Calculated properties

- MoS2, Re substituting for Mo in a sheet, 1 in 12: PBE work function 4.23 eV
- Al1 Cu3(001) surface (Pmmn), film 9.1 angstroms in thickness: PBE work function 4.51 eV
- HgSb4 (P21/c), (001) surface, 9.5 Å film: PBEsol work function 4.45 eV
- orthorhombic ZrRuP(010) surface, film 5.8 angstroms in thickness: PBEsol work function 4.12 eV